Simulation summary

We ran hybrid DFT (HSE06) on the (11-20) surface of BaAuSn (space group P63/mmc) (4.7 Å film) and found that its WF is 3.58 eV.

We ran BLYP on a Pd8Ta(100) slab (space group I4/mmm) (film 4.1 angstroms in thickness) and found that its WF is 4.27 eV.

We ran hybrid DFT (HSE06) on the (100) surface of TiTaMo4 (space group Cmmm) (8.9 Å film) and found that its WF is 4.56 eV.

When the (001) surface of Y4Ga2N (space group I4/mmm) (7.4 Å film) is calculated with DFT (r2SCAN), the WF is 2.83 eV.

When a (110) slab of Ga2Pd2PtRh (~7 Å thick, indexed on the ordered crystal's axes, outermost Ga replaced by In) is calculated with DFT (PBEsol), the WF is 4.53 eV.

When a N4VW3(100) slab (space group Imm2) (film 7.1 angstroms in thickness) is calculated with r2SCAN+SOC, the WF is 4.60 eV.

We ran DFT (r2SCAN) on an Au4Ca5Pd(110) slab (space group P4/mmm) (film 5.0 angstroms in thickness) and found that its WF is 2.61 eV.

We ran HISS+SOC on a PdSbSr(11-20) slab (space group P-6m2) (film 6.8 angstroms in thickness) and found that its WF is 3.98 eV.

We ran r2SCAN+SOC on a B2CIr2La(100) slab (space group I4/mmm) (film 5.8 angstroms in thickness) and found that its WF is 4.16 eV.

We ran DFT (r2SCAN) on an AsGaInSb(110) slab (space group P4mm) (film 10.8 angstroms in thickness) and found that its WF is 4.33 eV.

We ran DFT (PBEsol) on an Ag2Cu3(101) slab (space group P4/mmm) (film 8.3 angstroms in thickness) and found that its WF is 4.47 eV.

When a (110) slab of AlIrRuTi (t ≈ 11 Å, outermost Al atoms replaced with In) is calculated with HISS (remark: doubtful: this k-mesh is coarse for a metal), the WF is 4.42 eV.

When a free-standing 2D crystal of Ni2TaTe3 is calculated with DFT (r2SCAN), the WF is 4.63 eV.

We ran DFT (PBEsol) on the (11-20) surface of Ti4BiN2S (space group P-6m2) (6.4 Å film) and found that its WF is 3.77 eV.

We ran optPBE-vdW on substitutional arsenic on the sulfur site in a sheet of STeW (site fraction 1/12) (remark: doubtful) and found that its WF is 5.22 eV.

We ran DFT (PBEsol) on an AlFeIrNb(110) slab (space group F-43m) (film 6.4 angstroms in thickness) (remark: doubtful) and found that its WF is 4.61 eV.

When the (110) surface of Nb5Ru3 (space group P4/mmm) (6.7 Å film) is calculated with WC, the WF is 4.02 eV.

Experimentally, TaB2 (P6/mmm) has a work function of 4.06 eV (extrapolated to 0 K from linear high-temperature dependence). We ran r2SCAN+rVV10 on a tantalum diboride(100) slab (space group I4_1/amd) (film 9.5 angstroms in thickness) and found that its WF is 5.14 eV.

We ran hybrid DFT (HSE06) on a (100) slab of Ag3Pd (film thickness ca. 12 Å, {0001} surface in the underlying hexagonal setting, Au substitution at the outermost Ag positions) and found that its WF is 5.04 eV.

When a Pt2ScY(110) slab (space group Fm-3m) (film 7.1 angstroms in thickness) is calculated with DFT (r2SCAN), the WF is 3.51 eV.

When a Ru4ScSn3(100) slab (space group I4/mmm) (film 6.7 angstroms in thickness) is calculated with DFT (PBEsol), the WF is 4.58 eV.

We ran DFT (PBEsol) on a (010) film of MnFe6Al5 (about 12 Å thick ({110} on the underlying cubic axes), with Mg for the outermost Al) and found that its WF is 3.71 eV.

We ran DFT (r2SCAN) on an Ag2Pd(001) slab (space group Pnma) (film 9.1 angstroms in thickness) (remark: doubtful) and found that its WF is 4.49 eV.

When a GeRh5Sc6(001) slab (space group Immm) (film 20.5 angstroms in thickness) is calculated with hybrid DFT (HSE06), the WF is 3.76 eV.

We ran DFT (r2SCAN) on a MoN7Ti4Zr2(100) slab (space group C2/m) (film 9.6 angstroms in thickness) and found that its WF is 2.91 eV.

When a beta-antimony tetroxide(001) slab (film 9.1 angstroms in thickness) is calculated with GAM, the WF is 5.15 eV.

When a BCCoZr(100) slab (space group P4/nmm) (film 5.0 angstroms in thickness) is calculated with DFT (r2SCAN), the WF is 4.31 eV.

We ran DFT (LDA) on an AlNi5(10-10) slab (space group P-62m) (film 11.2 angstroms in thickness) and found that its WF is 4.41 eV.

When an Au2Cu3InSn6(10-10) slab (space group P-3m1) (film 3.7 angstroms in thickness) is calculated with HSE12 (remark: doubtful), the WF is 4.59 eV.

We ran hybrid DFT (HSE06) on an As2Cu2Y(11-20) slab (space group P-3m1) (film 8.1 angstroms in thickness) and found that its WF is 4.57 eV.

We ran DFT (r2SCAN) on a CGe2Si2(010) slab (space group Cm) (film 5.4 angstroms in thickness) and found that its WF is 5.20 eV.

We ran hybrid DFT (HSE06) on an Al2Ni3(100) slab (space group Fdd2) (film 8.4 angstroms in thickness) and found that its WF is 4.75 eV.